Calculated properties

r2SCAN gives Au8NbPt2Ta [C2/m] a ΔEf of -0.08 eV per atom.